First-principles data

When BiSbS3 (Pnma) is calculated with r2SCAN+rVV10, the K0 is 34 GPa.
When CdGaSbS (R3m) is calculated with r²SCAN, the K0 is 55 GPa.
We ran r2SCAN+rVV10 on Ba2PtSn6 (P-3m1) and found that its K0 is 38 GPa.
When La10Bi8O27 (P1) is calculated with r²SCAN, the K0 is 62 GPa.